Computed values

With G₀W₀@r2SCAN, we obtain for ordered In0.5Al0.5N [Pna2_1] a complexity factor of the holes by G0W0 of 1.4, a hole mass by G0W0, in the lightest direction of 1.44 mₑ, a hole mass by G0W0, in the heaviest direction of 2.99 mₑ, an assured complexity factor of the holes by G0W0 of 1.4 and an assured density-of-states mass of the holes by G0W0 of 2.61 mₑ.

With r2SCANh, we obtain for Sc4As2O9 [P1] a theoretical least direct gap of 4.13 eV, a theoretical band gap with spin-orbit coupling of 3.83 eV, a density of 3.73 g/cm³ and an energy above competing phases of 167 meV/atom.

Calculations on Pd2SnAs [P2_1/c] with r2SCAN yield a volume of 18.4 Å³ per atom.

With r2SCAN+rVV10, we obtain for CuIn2AsTe2 [Cm] a density of 5.88 g/cm³, an energy above competing phases of 18 meV/atom and a cohesive energy of 3.24 eV/atom.

Calculations on BaGa2Se4 [Cccm] with r2SCAN yield a lattice thermal conductivity along a at 300 K by the Boltzmann equation in r2SCAN of 4.07 W/(m K), a lattice thermal conductivity along b at 300 K by the Boltzmann equation in r2SCAN of 1.58 W/(m K), a lattice thermal conductivity along c at 300 K by the Boltzmann equation in r2SCAN of 1.37 W/(m K), a free path beyond which half of the heat is carried at 300 K by the Boltzmann equation in r2SCAN of 23.8 nm, a mean lattice thermal conductivity with one isotope of each element at 300 K by the Boltzmann equation in r2SCAN of 2.38 W/(m K) and a share of the heat-carrying phonons' scattering that is by four-phonon collisions at 300 K by the Boltzmann equation in r2SCAN of 7.9 %.

Calculations on Nb5Si2As [I4/mcm] with r2SCAN yield a density of 7.62 g/cm³, an energy above competing phases of -1 meV/atom, a cohesive energy of 6.24 eV/atom and a states at Fermi level of 0.50 per eV per atom.

With r2SCAN, we obtain for Fe3Co4Si [R-3m] a bulk modulus of 208 GPa.

Calculations on Sc8N5 [R-3m] (spin-orbit: if heavy) with isotropic Eliashberg theory in r2SCAN yield a superconducting temperature by isotropic Eliashberg theory of 0.0 K.